1. amorphous In-Ga-Zn-O (In:Ga:Zn = 1:3:6), In atom (neighbours O at 2.08, 2.15, 2.18, 2.24, 2.27 and 2.28 Å; nearest metal Ga at 3.01 Å; 4.54 Å from the defect) at an O vacancy (charge +1; the missing O was bonded to 1 Ga and 3 Zn; nearest metals Zn at 2.1 Å, Zn at 2.2 Å, Zn at 2.5 Å, Ga at 2.5 Å and Ga at 3.1 Å): HSE06 on r²SCAN geometries (remark: a learned potential made the glass; this form is never the stable one in HSE06) s contribution to the local spin moment in the PAW sphere -0.001 electrons, on-site p spin magnetisation within the PAW radius -0.001 electrons, d spin density integrated over the atom's PAW sphere 0.000 electrons
2. the reaction C2H6* → 2 CH3* on Si-terminated NiSi2(111): rev-vdW-DF2 (remark: not checked against measurements) energy of reaction with all species adsorbed separately -1.00 eV
3. Si (space group No. 227), Bi substituting for Si at the Lomer dislocation, Burgers vector 1/2⟨110⟩, line along ⟨110⟩, glide plane (001), core structure: 5/7 ring, one defect per 15.4 Å of line: HSE06 on r²SCAN geometries (remark: the same calculation in r2SCAN missed its lab check; the crystal between the cell's cores is strongly sheared) segregation energy to the dislocation with EF at VBM + 0.23 eV, sign chosen so that positive means attraction 0.92 eV, segregation energy to the dislocation with EF at VBM + 0.93 eV, sign chosen so that positive means attraction 1.18 eV
4. one ruthenium adatom on a 1×1 commensurate molybdenum overlayer two atomic layers thick on W(110): RPBE (remark: not checked against measurements; the added element's arrangement is assumed) lowest-barrier direction's hop activation energy 0.695 eV
5. gas-phase dissociative electron attachment e⁻ + Rh(OMe)3 → Rh(OMe)2⁻ (rearranged) + OCH3: r²SCAN-D4//ωB97X-D3(BJ) (remark: not checked against measurements) reaction threshold energy from thermochemistry at 0 K 0.85 eV
6. OH-terminated amorphous SiO2 (4.1 OH nm⁻²), reaction [C2H3O2]* + WCl5 → Cl* + [C2H3O2]WCl4 at a full inhibitor layer of acetic acid (bound by AcOH + OH* → C2H3O2* + H2O; 3.4 per nm²), 1.45 nm² cell, gas at 10 Pa: transition-state theory on r²SCAN+rVV10 (remark: not checked against measurements; an unconfirmed saddle; one patch of a glass that a learned potential made; the slab has a lower form; with estimated vibrations) log10(r_net / s⁻¹) per site at 250 °C, competing reactions neglected -5.6, log10(r_net / s⁻¹) per site at 400 °C, competing reactions neglected -4.4, log10(r_net / s⁻¹) per site at 550 °C, competing reactions neglected -3.7
7. gas-phase reaction Hf(N(CH3)2)3Cp + cyclo[NHSiH2NHSiH2] → Hf(cyclo[NSiH2NHSiH2])(N(CH3)2)2Cp + HN(CH3)2, second reactant: a molecular model of a silazane ring of two Si; surface modeled: silicon nitride: ωB97X-D3(BJ) r(Hf–N) of the reacting bond in the first reactant 2.05 Å, Hf–N Mayer bond order in the first reactant (reacting bond) 1.04, Hirshfeld atomic charge on hafnium in reactant 1 0.63 e
8. NH3_ads + F_ads → NH2_ads + HF_ads on the Si termination of hexagonal MoSi2(10-11): rev-vdW-DF2 d(N–H) at the transition state for the bond being cleaved 1.49 Å, TS H···F distance (bond formation) 1.06 Å, magnitude of the TS imaginary frequency with the slab atoms held fixed 133 cm^-1, Bader charge on the adsorbate in the transition state (net) -0.78 e, zero-point energy contribution to the forward activation barrier -0.11 eV
9. gas-phase reaction Si(NMe2)3(OiPr) → SiH(NMe2)3 + Me2CO: transition-state theory on ωB97M(2)//PBE0-D3(BJ) (remark: not checked against measurements) log10 k∞ (s⁻¹) at 200 °C -19.2, log10 k∞ (s⁻¹) at 300 °C -13.6, log10 k∞ (s⁻¹) at 400 °C -9.6
10. electron-induced heterolytic cleavage VO(OH)2 → V(OH)2⁺ + O⁻ in the gas phase: ωB97M-V//ωB97X-D3(BJ) (remark: not checked against measurements; unsure, as CCSD(T) disagrees) reaction threshold energy from thermochemistry at 0 K 11.85 eV
11. Ta (space group No. 229), freestanding nanowire (growth direction [111], diameter 0.57 nm), 4 atoms per repeat: RPBE on rescaled r²SCAN geometries (remark: partly reconstructed from the ideal cut) density of states at the Fermi level 0.961 states/(eV atom)
12. single H atom bound to the Co/Si-terminated CoSi(100) slab already bearing 7.7 O adatoms per nm², 1.17 nm² cell: rev-vdW-DF2 (remark: this method missed its lab check on clean surfaces; the surface itself rearranges; the layer rearranges into a lower form than its reference; an adsorbed state may be short-lived; the layer has a lower arrangement that the search missed) energy of formation from H2(g) -0.51 eV, shift in adsorption energy vs. the clean surface (positive if weaker) -0.29 eV
13. Cl at the asymmetric 70° grain boundary (10 -6 -4 1)/(8 -6 -2 -9) in hcp Ru, lowest arrangement found, 7.94 solute atoms per nm²: r²SCAN + Landauer transport (remark: this method missed its lab check on pure metals' clean boundaries; the solute changed the boundary's structure; a lower structure may exist; without spin, though a magnetic state lies lower) excess specific resistance relative to the clean boundary 0.568 fΩ m², specific resistance 1.33 fΩ m², mean reflection coefficient for electrons arriving from the (10 -6 -4 1) grain 65.6 %, mean reflection coefficient for electrons arriving from the (8 -6 -2 -9) grain 69.8 %, ballistic Landauer conductance per unit area 0.5098 ×10¹⁵ S/m²
14. aqueous Sn(OH)3-OSn(OH)3 + F⁻ reaction (Sn–O cleavage, SnO2 cluster model), 3 further explicit waters, etchant at 1 mol/L, a path on which the metal first binds the new group: LC-ωPBE-D3(BJ)/SMD//B3LYP-D4 (remark: this method missed its lab check; includes the metal's uptake of water; the metal may hold too few waters; forms with a further bridge, which can be much lower, were left out) ΔGRC relative to isolated reactants (T = 25 °C) -60.0 kJ/mol, first transition-state Gibbs energy referenced to infinitely separated reactants (tin–fluorine bond formation and 2 hydrogen transfers, 25 °C) -20.3 kJ/mol, relative Gibbs energy ΔG of the intermediate (bond uncleaved, incoming non-water group bound to the metal, 25 °C, separated reactants as zero) -42.4 kJ/mol, ΔG(isolated reactants → transition state 2) for cleavage of the Sn–O bond at 25 °C -39.3 kJ/mol, relative free energy of the product complex (PC) at 25 °C, with the sum of the isolated reactants set to zero -68.4 kJ/mol
15. C (space group Fd-3m), interstitial Li, charge +1, no free-carrier scattering, 1e20 defects/cm³, 300 K, relaxation-time approximation: PBEsol (partly with r²SCAN force constants) + T-matrix and Boltzmann transport (remark: the same calculation in r2SCAN missed its lab check on dopants that give free carriers; from a small supercell, whose images affect the defect strongly) frequency below which phonons contribute 50% of κL 9.1 THz, cutoff phonon mean free path for 50% accumulation of κ_lat 870 nm
16. gas-phase ligand exchange Cu(hfac)(vtms) + AlH3 → CuH(vtms) + AlH2(hfac), hfac: hexafluoroacetylacetonate, vtms: vinyltrimethylsilane, SiC5H12: transition-state theory with Eckart tunneling on ωB97M-V//ωB97X-D3(BJ) (remark: not checked against measurements; in ωB97M-V at 300 °C it's limited by collisions, so only an upper bound; overstated, as the saddle lies below the reactants) log10 P_rxn (per collision, T = 100 °C, high-pressure limit) 0.0, log10 P_rxn (per collision, T = 200 °C, high-pressure limit) 0.0, log10 P_rxn (per collision, T = 300 °C, high-pressure limit) 0.0, log10 P_rxn (per collision, T = 400 °C, high-pressure limit) 0.0
17. amorphous InZnO_x (In/Zn = 1/2), In atom (with a share of the trapped electrons; neighbours O at 2.14, 2.15 and 2.17 Å; nearest metal Zn at 2.63 Å; 1.3 Å from the defect) at an O vacancy (charge 0; the missing O was bonded to 1 In and 3 Zn; nearest metals In at 1.3 Å, Zn at 1.7 Å, Zn at 2.4 Å, Zn at 2.6 Å and Zn at 3.5 Å): r2SCAN meta-GGA (remark: such values missed their lab check, which had only other elements; a learned potential made the glass; the sign means little, as η is near 1) C_Q(¹¹⁵In) -314 MHz, quadrupole asymmetry parameter η 0.90
18. gaseous MnI(CO)3, name: tricarbonyliodomanganese: ωB97M-V//ωB97X-D3(BJ) (remark: not checked against measurements; probably a little low, as the bonds to iodine come out too short) vertical detachment energy (VDE) of the anion 2.35 eV
19. single Ir adatom on the Ir_0.75Zn_0.25 surface alloy on Ir(111) (alloyed in the top layer only): DFT (PBEsol) (remark: not checked against measurements; the added element's arrangement is assumed) lowest-barrier direction's hop activation energy 0.743 eV, activation energy for adatom exchange with a surface atom 1.215 eV
20. Au vacancy on Al-terminated P21/m AuAl(001), ideal cut, lowest-energy termination, cell with β = 92°: RPBE (remark: the same calculation in r2SCAN missed its lab check on pure metals' adatoms; its lowest form is Au vacancy plus Al on Au's site plus Au on Al's site; a lower path may exist; may depend on the cell's size; may not be converged with the cell's size; this ideal face wouldn't be stable in equilibrium) energy barrier to migration at right angles to [010] 1.03 eV, transition-state energy relative to the unreconstructed defect for migration perpendicular to [010] 0.34 eV
21. short-circuited MoN/wz-Ga0.67Sc0.33N/MoN heterostructure (Mo-terminated electrodes, all layers (0001)-oriented), 8 cation planes thick, ordered alloy with zigzag chains of the rarer cation, NiAs-type MoN strained to fit the film, single domain: RPBE on r²SCAN+rVV10 geometries (remark: the same calculation in r2SCAN+rVV10 missed its lab check; an interface reacted; includes any change in the interface's bonding) Φn(P away from electrode) − Φn(P toward electrode) 0.00 eV
22. the reaction 5 Al(C2H5)3(g) + TiBr4(g) → TiAl(s) + 4 Al(C2H5)2Br(g) + 7/2 C2H4(g) + 7/2 C2H6(g): CCSD(T) with measured sublimation enthalpies and rev-vdW-DF2's formation energy of the solid change in enthalpy on reaction, ΔH, at 298 K -1.14 eV
23. peroxide defect formed by hole self-trapping (charge state +2) in low-density a-InGaZnO4 (5.24 g/cm³), on atoms within a few Å of an O site at the top of the valence band, originally bonded to Ga at 1.81 Å, Zn at 1.93 Å, Zn at 1.95 Å: HSE06 hybrid DFT (remark: a learned potential made the glass; not checked against measurements, and a related check on crystals missed; one site in one model) (0/2+) thermodynamic transition level below the conduction band edge 2.01 eV, (0/2+) thermodynamic transition level above the valence band edge 0.48 eV
24. a-Al2O3 on a-Si3N4, O atom (bonded to 2 Si at 1.70 to 1.78 Å and 1 Al at 1.98 Å; 0.7 Å into the amorphous Si3N4 from the interface) in a stack: PBEsol ΔSCF on HSE06 geometries (remark: atoms' shifts narrowly missed their lab check; one small model of the interface; the band offset between the layers probably has the wrong sign) ΔBE(O 1s) vs. the amorphous Al2O3 interior mean 1.46 eV, O 1s binding energy shift without final-state screening, measured from the average line inside the amorphous Al2O3 1.76 eV, final-state screening component of the O 1s XPS shift from the mean line in the bulk-like region of the amorphous Al2O3 -0.30 eV